Computed values

Compound  System  Theory  Remark  ΔETS (vs. separated reactants) [eV]  Ea from the adsorbed state [eV]  ΔE‡ shift of the TS level by the inhibitor (inhibited − uninhibited, best site on each) [eV]  ΔE_rxn (separated reactants → adsorbed products) [eV]  ΔE, separated reactants → separated products [eV]
amorphous SiO2 with 4.1 OH per nm²  reaction O-H* + HfCl4 → O-HfCl3* + HCl at a full inhibitor layer of butylphosphonic acid (bound by BuPO3H2 + OH* → PC4H10O3* + H2O; 3.4 per nm²), less one molecule per cell,, 1.45 nm² cell  HSE06-D3(BJ)//r²SCAN+rVV10  not checked against measurements; one patch of a glass that a learned potential made; the slab has a lower form  -1.17  1.23  -0.44  -1.22  -1.15